DFT results

According to r2SCAN, an O atom (bonded to 2 In, 1 Ga and 1 Zn at 1.86 to 2.23 Å) in amorphous In-Ga-Zn oxide (In:Ga:Zn = 3:2:1) (defect-free, quenched sample 4) (remark: such values missed their lab check; a learned potential made the glass) has a ¹⁷O quadrupole coupling C_Q (eQV_zz/h) of -2.06 MHz and an EFG tensor asymmetry of 0.76. According to PBE0-D3(BJ)//ωB97X-D3(BJ) (ωB97X-V for some structures), the gas-phase oxygen transfer MoCp(CO)(NO) + N2O → MoOCp(CO)(NO) + N2 (remark: the same calculation in ωB97M-V missed its lab check on activation energies; a far lower saddle may exist) has an enthalpic barrier at 298 K from infinitely separated reactants along the singlet reaction path of 1.5 kJ mol⁻¹. At the RPBE on rescaled rev-vdW-DF2 geometries level, oxygen in-diffusion at the stepped Rh(211) surface (the most weakly bound atom of an adsorbed layer of 5.6 O atoms/nm² (4 per cell), with the others left on the surface, from its most stable site up to 2.15 Å deep to that 2.15 to 4.3 Å deep) (remark: not checked against measurements) shows an overall barrier height excluding zero-point energy of 1.81 eV. At the PBEsol on r²SCAN geometries level, one impact of a neutral 25 eV Cl atom on clean TiN(100) surface (incident along the normal, on a line that passes 1.08 Å from N at the top and 1.12 Å from Ti 0.2 Å below the top, slab at 0 K, at the moment of the greatest force on the projectile) (remark: not checked against measurements; one trajectory, not a mean) shows a P.E. w.r.t. the resting slab and a non-interacting projectile of 10.16 eV. At the r2SCAN level, a Ga atom (neighbours O at 1.84, 1.85, 2.06 and 2.09 Å; H at 1.60 Å; nearest metal Zn at 2.98 Å; 1.6 Å from the defect) at an O vacancy holding one H (charge -1; as H on metal; the missing O was bonded to 3 In and 1 Ga; nearest metals Ga at 2.0 Å, In at 2.3 Å, In at 2.3 Å, In at 2.4 Å and Ga at 2.8 Å) in amorphous indium gallium zinc oxide with an atomic ratio of In:Ga:Zn = 2:3:1 (remark: not checked against measurements; a learned potential made the glass; it may ionize in a larger cell; metals trap two of the electrons, and in HSE06 such forms are almost never as stable as charge +1; includes a lasting rearrangement of the glass; without the cell's charged background, about 0.2 eV higher per unit of positive charge; with the core hole its sign may differ) shows an initial-state contribution to the Ga 1s binding energy shift from the average over Ga atoms in the defect-free film of -0.27 eV and an initial-state Ga 1s core-level shift (CLS) from the same atom's binding energy in the pristine structure of -0.19 eV. According to HSE06-D3//r²SCAN+rVV10, C₂H₄ on GaN(0001) terminated by a 3:1 mix of OH and H₂O on the top Ga atoms (coverage 0.95 per nm², intact) (remark: not checked against measurements; the slab has an unscreened polarization field; the surface is metastable, as it has a lower form) has an E_slab+ads − E_slab − E_ads,free of -0.30 eV. According to HSE06, As on the Ga site (As_Ga) in monoclinic Ga₂O₃ (on the Ga site with 6 O neighbours at a mean 2.00 Å, net spin 1 μB at charge +1 and 0 μB at charge 0, in a metastable form at charge +1) (remark: one charge is never the lowest (negative U); the host also self-traps holes; such energies were too low in their lab check) has a vertical emission energy for radiative hole capture at charge state 0 of 1.39 eV and a vertical excitation energy from the VBM to the defect level, initial charge state +1 of 3.89 eV. At the r2SCAN level, an O atom (bonded to 2 Ga and 1 Zn at 1.83 to 2.36 Å) in amorphous indium gallium zinc oxide with an atomic ratio of In:Ga:Zn = 1:3:6 (defect-free, quenched sample 5) (remark: such values missed their lab check; a learned potential made the glass) shows a ¹⁷O quadrupole coupling C_Q (eQV_zz/h) of 6.25 MHz and an EFG tensor asymmetry of 0.50. At the r²SCAN+rVV10 level, the band of the bend of OH bonded to Hf and In (the lower in wavenumber of 2 such; one mode per cell) at the reacting site before the step O-HfCl3* + H2O → O-HfCl2(OH)* + HCl (earlier: HfCl4 binds at O-H and loses Cl as HCl) on a-InGaZnO₄ surface at a coverage of 6.9 OH/nm² (1.2 nm² cell) (remark: not checked against measurements; one small patch, and a learned potential made the glass; other bonds also changed, which the equation doesn't show) shows an IR band intensity per simulation cell (electric field along the surface normal) of 28 km/mol. According to ωB97M-V/SMD//B3LYP-D4, the aqueous cleavage of the Si-N bond of SiF3-NHSi(OH)3 (a cluster model of silicon nitride) by water (helped by H3PO4) (3 further explicit waters, etchant at 1 mol/L, associative path) (remark: this method missed its lab check) has a relative Gibbs energy of intermediate 3 (adduct, 25 °C, separated reactants = 0) of -38.1 kJ mol⁻¹, a ΔG(INT4) vs. separated reactants (adduct, 25 °C) of -23.5 kJ mol⁻¹, a G(fifth intermediate, adduct) − G(separated reactants) at 25 °C of 23.0 kJ mol⁻¹, a free energy of the sixth transition state (Si-O bond breaking) relative to the isolated reactants at 25 °C of 25.0 kJ mol⁻¹, a Gibbs free energy of intermediate 6 (adduct) relative to the separated reactants at 25 °C of -12.0 kJ mol⁻¹ and a TS7 Gibbs energy relative to the reactant asymptote, Si-N bond rupture, 25 °C of -2.6 kJ mol⁻¹. At the r2SCAN level, an In atom (bonded to 6 O; 3.78 Å from the defect) at an O vacancy with one H 3.2 Å away (charge -1; as H on metal; the missing O was bonded to 4 In; the metals nearest to the vacant site are In at 1.8 Å, In at 1.8 Å, In at 2.4 Å, In at 3.8 Å and In at 3.8 Å) in amorphous In-Ga oxide (In:Ga = 3:1) (remark: not checked against measurements; a learned potential made the glass; metals trap two of the electrons, and in HSE06 such forms are almost never as stable as charge +1; without the cell's charged background, about 0.2 eV higher per unit of positive charge; with the core hole its sign may differ) shows an initial-state contribution to the In 1s binding energy shift from the average over In atoms in the defect-free film of -0.20 eV and an initial-state In 1s core-level shift (CLS) from the same atom's binding energy in the pristine structure of -0.06 eV. At the HSE06+D3(BJ)//r²SCAN+rVV10 level, atomic W on a single PtS₂ sheet (1T polytype, isolated adatom) (remark: the same calculation in r2SCAN+rVV10 missed its lab check on metal adatoms; the adatom is metastable, as it's lower once it enters or rearranges the surface) shows an E_ads (vs. isolated atom, negative = bound) of -3.795 eV. According to PBEsol, the band of the bend of CH bonded to two C and Ru (the 7th highest in wavenumber of 8 such; one mode per cell) at the reacting site after the step Ru(chd)(CO)3 → Ru(chd)(CO)2* + CO (chd = 1,3-cyclohexadiene) on hydroxylated (101) face of α-cristobalite SiO₂ with 4.9 OH nm⁻² present as single silanols (1.6 nm² cell) (remark: not checked against measurements; the product may have lower forms) has an IR band intensity per simulation cell (electric field along the surface normal) of 0.3 km/mol. According to DD-PBE0 on HSE06 geometries, Co on the Ge site (Co_Ge) in rutile GeO₂ [P4₂/mnm, no. 136] (charge -2, spin 3/2, about D2h symmetry, nucleus: O with 2 Ge at 1.81 Å and 1 Co at 2.01 Å, 2.01 Å from the atom with the most spin, mean of 4 alike) has an isotropic hyperfine parameter a for ¹⁷O of -17.8 MHz, a ¹⁷O anisotropic hfi parameter (A∥ − a)/2 of -2.71 MHz, an e²qQ/h for ¹⁷O of -7.26 MHz and a ∫(ρ↑ − ρ↓) dV over the atom's Voronoi cell of 0.040 electrons. According to r2SCAN, an O atom (bonded to 2 In and 2 Ga; 3.71 Å from the defect) at an O vacancy holding one H (charge +1; as H on metal; the missing O was bonded to 1 In and 3 Ga; nearest metals Ga at 1.9 Å, Ga at 1.9 Å, Ga at 2.2 Å, In at 2.3 Å and Ga at 3.4 Å) in In-Ga-O in the amorphous phase (In:Ga at. ratio 1:2) (remark: not checked against measurements; a learned potential made the glass; without the cell's charged background, about 0.2 eV higher per unit of positive charge; with the core hole its sign may differ) has an initial-state contribution to the O 1s binding energy shift from the average over O atoms in the defect-free film of 0.43 eV and an initial-state O 1s core-level shift (CLS) from the same atom's binding energy in the pristine structure of 0.22 eV. At the DD-PBE0 on HSE06 geometries level, Zn on Al's site next to a vacancy of Al in α-Al2O3 [R-3c] (charge -2, spin 1, about C1 symmetry, nucleus: Al with 6 O at 1.83 to 1.96 Å, 4.66 Å from the atom with the most spin) shows a quadrupole coupling constant CQ(²⁷Al) of -2.88 MHz and a ∫(ρ↑ − ρ↓) dV over the atom's Voronoi cell of -0.004 electrons.